## ClLuO4W (space group P-1), I(Cl), site fraction 1/4
TM results
remark: doubtful: it includes the strain energy of another functional's geometry
substitution energy: 1.06 eV